First-principles data

Compound	Space group	Method	Remark	Result
monoclinic PtPb₃Se₂Te₂	Pm	revPBE	doubtful: it includes the strain energy of another functional's geometry	formation energy from the elements -0.32 eV per atom
Ti2N2O	I4/mmm	MACE-MPA-0 (machine-learned potential)	-	V/N 14.5 Å³ per atom